S substituting for As (site 1 of 6) in In5Ga3As8 (space group Pmm2) (1 in 16) was studied in GAM (remark: doubtful: it includes the strain energy of another functional's geometry), where its ΔE_sub equals -0.2 eV.